1. one Li atom on free-standing graphene with a divacancy whose 4 rim atoms each carry one H, where it lands: r2SCAN+rVV10 (remark: the spin state depends on the k-mesh) Hirshfeld spin moment of Li 0.00 μB, net spin moment 0 μB
2. one Li atom on free-standing pristine monolayer 1H-MoS2, at 2% biaxial tension, where it lands: r2SCAN+rVV10 (remark: the spin state depends on the k-mesh) Hirshfeld spin moment of Li 0.00 μB, net spin moment 1 μB